the manganese thorium iodide MnThI6 (No. 146) (double counting: following, kelvin: 600) was studied in PBEsol+DMFT at 600 K, where its magnetic-ion contribution to the states at the poorer edge of the DMFT gap (0 if there is no gap or a wide band sets it) equals 1 %.